Formula; Space group; Case; Method; Remark; Result
HfTi2V6Mn3; Immm; -1.2% biaxial strain in the (001) plane; DFT (r2SCAN); -; "mean density of states in a window of roughly ±0.4 eV centred on EF 0.979 states/eV per atom; strain energy Es 4.234 meV atom⁻¹; avg. in-plane stress (+ = tension) -4.220 GPa"
CdHgSe2; I-42d; -; PET-OMAD-S (machine-learned potential); without LO-TO splitting; highest phonon wavenumber at q = 0 (without LO–TO splitting) 187 cm^-1
ScTiN2; R-3m, no. 166; -; DFT-PBEsol; -; "direction-averaged resistivity scaling figure of merit (ρ0λ) 9.666 10⁻¹⁶ Ω m²; basal-plane ρλ 9.841 10⁻¹⁶ Ω m²; ρ × λ parallel to the c axis 9.333 10⁻¹⁶ Ω m²; ν (Hill average) 0.200; longitudinal wave speed cL in a polycrystal 10.15 km/s; transverse sound velocity vt of the polycrystalline aggregate 6.214 km/s"
NaLiGa2Se4; I-4, no. 82; -; DFT-PBEsol; -; Debye temperature derived from elastic moduli 192.9 K
CrPdFe3Ni; R3m; -; PET-OMat-S (machine-learned potential); -; "transverse sound velocity vt of the polycrystalline aggregate 3.109 km/s; Debye temperature derived from elastic moduli 443.0 K"
Cu2SnSb; R-3m, no. 166; -; DFT-PBEsol; -; "mean density of states in a window of roughly ±0.2 eV centred on EF 0.406 states/eV per atom; average Fermi velocity 11.25 10⁵ m/s; polarization-averaged intraband plasma energy 8.988 eV; intraband plasma frequency ωp (E ∥ ab) 8.455 eV; Drude plasma energy ħω_p along the c axis 9.967 eV; direction-averaged resistivity scaling figure of merit (ρ0λ) 7.517 10⁻¹⁶ Ω m²"
TiMoSi3C5; P3m1, no. 156; -1% (0001) biaxial strain; WC; -; mean density of states in a window of roughly ±0.2 eV centred on EF 0.302 states/eV per atom
Zr4BN3; Pm-3m; -; hybrid DFT (HSE06); -; lowest q = 0 optical phonon frequency ν_opt (minus sign if imaginary) 208.1 cm^-1